| compound | system | method | remark | isotropic hyperfine parameter a(⁶⁹Ga) [MHz] | b(⁶⁹Ga) (axial hf term, A∥ = a + 2b) [MHz] |
|---|---|---|---|---|---|
| GaN | W_{i}, charge +2, spin 1, about Cs symmetry, nucleus: Ga with 4 N at 1.90 to 2.00 Å, 2.84 Å from the atom with the most spin, mean of 2 alike | DD-PBE0 on HSE06 geometries | the isotropic part lacks core polarization | 33.1 | 2.00 |